Calculated properties

With HSE, we obtain for rhombohedral CsRb₂Ag₃BiSb (R3m, No. 160) a mean atomic volume of 36.6 Å^3/atom. With HSEsol+SOC, we obtain for rhombohedral CdHg₂Zn₂S₅(112̄0) (R3m, No. 160) (6.0 Å thick film) an ionization potential (IP) of 6.48 eV. With GGA-PBEsol, we obtain for tetragonal FeAl₂B₂ (P4/mbm, No. 127) a DOS within ~0.4 eV of EF of 0.382 states/eV per atom, a highest spin moment of any atom of 0.002 μ_B and a spin polarization ratio near the Fermi energy of 0.26 %. With HSE, we obtain for the (100) surface of BaAl2Te4 (P4/nbm) (12.7 Å film) a surface energy of 0.18 J/m^2. Calculations on tetragonal ZrIn₃(100) (I4/mmm, No. 139) (10.6 Å thick film) with HSE yield a work function of 4.20 eV. Calculations on gold substituting for rhodium (Au_{Rh}) (next to 7 Mg, 6 Rh and 1 V) in rhombohedral Mg₃VRh₄ (R3̄m, No. 166) (site fraction 1/16) with r2SCAN+rVV10 yield a DOS within ~0.4 eV of EF of 0.412 states/eV per atom. With r²SCAN, we obtain for ThTlAuSeS2 (Cmcm) a photon energy at which the absorption coefficient reaches 10 μm⁻¹ of 2.466 eV, a reflectivity R(λ = 589 nm) of 30.61 %, a real refractive index (589 nm) of 3.476, an extinction coefficient at 589 nm of 0.040, a real refractive index (193 nm) of 1.781 and an extinction coefficient at 193 nm of 1.630. With GGA-PBEsol, we obtain for tetragonal Rh₄Zn₃Sb(100) (I4/mmm, No. 139) (4.3 Å thick film) a work function of 4.77 eV. Calculations on tetragonal BaAg₂GaSn (P4/nmm, No. 129) with HSE yield a DOS within ~0.2 eV of EF of 0.415 states/eV per atom. With rVV10, we obtain for nickel substituting for iron (Ni_{Fe}) (next to 4 Al and 8 Fe) in tetragonal ordered Fe₃Ga₀.₅Al₀.₅ (P4/mmm, No. 123) (16.7% Ni doping) a DOS within ~0.4 eV of EF of 0.780 states/eV per atom, a spin polarization ratio near the Fermi energy of -40.37 %, a net μ_spin per cell of 11.66 μ_B and a highest spin moment of any atom of 2.337 μ_B. Calculations on nitrogen substituting for oxygen (N_{O}) (site 6 of 6) in monoclinic SrO₆Br₂ (Cc, No. 9) (site fraction 1/24) with r²SCAN yield a unit cell dimension a of 7.561 Å, a lattice parameter b of 11.75 Å, a unit-cell edge length c of 7.423 Å, an average distance from the dopant atom to the nearest neighboring atom of 1.756 Å and a per-atom volume change ΔV/V0 of 0.068 %. Calculations on K substituting for Y (8-fold site) in Y5Ge3 (P63/mcm) (1 in 20) with HISS yield a DOS within ~0.4 eV of EF of 0.305 states/eV per atom. With r²SCAN, we obtain for neutral interstitial helium (Heᵢ) in cubic manganese hexafluorotitanate (Fm3̄m, No. 225) (calculated in a cell of 32 atoms) a calculated largest eigenvalue gap in the neighborhood of the Fermi level of 1.731 eV and a calculated HOMO-LUMO energy gap ΔEHL of 1.731 eV. Calculations on tetragonal NpOS(100) (P4/nmm, No. 129) (3.7 Å thick film) with r²SCAN yield a net spin moment of 1.00 μB/atom. Calculations on tetragonal TiTa₂Ru₄Al (P4/mmm, No. 123) with GGA-PBEsol (remark: without LO-TO splitting) yield a highest Γ-point phonon frequency of 354 cm^-1. With r²SCAN, we obtain for lead substituting for indium (Pb_{In}) in orthorhombic In₂Ga₂PAs₃ (Amm2, No. 38) (site fraction 1/8) (remark: doubtful) a substitutional energy of 1.56 eV. With r²SCAN, we obtain for orthorhombic LaTaN₂O(010) (Pbcm, No. 57) (5.6 Å thick film) an ionization potential (IP) of 4.59 eV. With GGA-PBEsol, we obtain for a neutral Pb-on-Te antisite (site 1 of 2) in Pb3CdSeTe3 (Pmmm) (32-atom cell) (remark: doubtful: the moment doesn't fit the electron count, so bands are partly filled on this k-mesh) a calculated HOMO-LUMO energy gap ΔEHL of 0.000 eV. Calculations on orthorhombic HfTa₂WSi₂ (Fmm2, No. 42) with HSE yield a calculated VBM–CBM gap of 0.00 eV. With r²SCAN, we obtain for tetragonal CrNi₅Zn₄(110) (P4/mmm, No. 123) (3.6 Å thick film) a work function of 4.56 eV. Calculations on ZnIn2SnSb4 (I-42m) with GGA-PBEsol yield a G_VRH of 21.50 GPa, a VRH-averaged elastic modulus E of 55.60 GPa, an elastic stiffness c11 of 63.83 GPa, an elastic stiffness c12 of 35.16 GPa, an elastic stiffness c13 of 34.94 GPa and an elastic stiffness c33 of 65.30 GPa. With WC, we obtain for tetragonal VMn₅Ga₄(110) (P4/mmm, No. 123) (8.0 Å thick film) (remark: doubtful) a net spin moment of 1.13 μB/atom. With r²SCAN, we obtain for monoclinic Hf₂CuGe₂(001) (C2/m, No. 12) (8.6 Å thick film) a DOS within ~0.2 eV of EF of 0.622 states/eV per atom. With AM05, we obtain for a zinc-for-boron substitution (next to 4 N) in B₅N₃P₂ (No. 44) (1 out of 35) (remark: doubtful: it includes the strain energy of another functional's geometry) a substitutional energy of 1.05 eV.